Simulation summary

| compound | space group | theory | remark | energy of mixing from Al6P5N and B6P5N in the P31m structure [meV/atom] |
|---|---|---|---|---|
| Al2B4P5N | Cm | PBEsol+D3 | doubtful: it includes the strain energy of another functional's geometry | 76.69 |